Simulation summary

formula, symmetry, case, theory, result
Mg₆RhAg₂, P3̄m1, -, DFT-r2SCAN, D(E) averaged from about 0.2 eV below to about 0.2 eV above EF 0.363 states/eV per atom
Pd₄In₃Al, P4/mmm, -, DFT-HSE06, calculated energy gap 0.00 eV
Hf₂Si (dihafnium silicide), -, "(101̄0)-oriented film, ≈12 Å thick, Hf → Zr substitution at the outermost Hf sites", DFT-HSE06, D(E) averaged from about 0.2 eV below to about 0.2 eV above EF 0.479 states/eV per atom
Sc₉SbGe₆, P3̄1m, dopants far apart, DFT-r2SCAN, D(E) averaged from about 0.4 eV below to about 0.4 eV above EF 0.606 states/eV per atom; defect pairing energy (negative when pairing is favourable) 0.406 eV